| Crystal | Symmetry | System | Functional | Ionization energy [eV] |
|---|---|---|---|---|
| BiIIn2Se4 | Pnma, #62 | (001)-oriented surface | r2SCAN+rVV10 | 5.73 |
| Ba4BiInO8 | Cmmm, #65 | (010)-oriented surface | r²SCAN | 3.71 |
| KGe2N3 | Cmc21 | (110) surface | r²SCAN | 3.86 |
| strontium tetraborate (SrB4O7) | Pmn2_1, #31 | (010)-oriented surface | r²SCAN | 6.32 |
| Ba2H2O3 | R-3m, #166 | (0001)-oriented surface | r²SCAN | 4.21 |
| BCa3N3 | P4/mmm, #123 | (110)-oriented surface | r²SCAN | 2.76 |
| Ca2IN | R-3m, #166 | (10-14)-oriented surface | r2SCAN+rVV10 | 4.24 |
| magnesium monosulfide (MgS) | F-43m, #216 | (110)-oriented surface | r²SCAN | 6.59 |
| AsInTeZn | R3m, #160 | (11-20)-oriented surface | r2SCAN+rVV10 | 5.26 |
| As2Ba | Pc, #7 | (010)-oriented surface | r²SCAN | 4.18 |
| chalcopyrite silver gallium ditelluride | - | (110)-oriented surface | r²SCAN | 5.39 |
| O6Sc3Ti | R-3, #148 | (0001)-oriented surface | r²SCAN | 2.94 |
| niobium trisulphide-I | P-1, #2 | (001)-oriented surface | r2SCAN+rVV10 | 5.08 |
| Li2CuSb | F-43m | (110) surface | r2SCAN+rVV10 | 3.37 |
| BaBrNSr | R-3m, #166 | (01-18)-oriented surface | r2SCAN+rVV10 | 2.91 |
| rock-salt calcium monoselenide | Fm-3m, #225 | (100)-oriented surface | r²SCAN | 4.99 |
| AgAlGeTe4 | I-4, #82 | (100)-oriented surface | r²SCAN | 4.93 |
| Ni2O5S | C2/m, #12 | (001)-oriented surface | r2SCAN+U | 7.45 |
| Ag2O7P2Pd | C2/c, #15 | (110)-oriented surface | r2SCAN+rVV10 | 7.37 |
| manganese(II) chromite (MnCr2O4) | Fd-3m, #227 | (100)-oriented surface | r2SCAN+U | 4.88 |
| calcium hydroxide chloride (Ca(OH)Cl) | P6_3mc, #186 | (10-10)-oriented surface | r2SCAN+rVV10 | 6.93 |
| Al2O7Si2 | C2/c, #15 | (11-1)-oriented surface | r2SCAN+rVV10 | 8.35 |
| Ba3O7Ti2 | Fmm2, #42 | (010)-oriented surface | r²SCAN | 3.38 |
| MgHgCd2Se4 | I-42m | (102) surface | r2SCAN+rVV10 | 6.00 |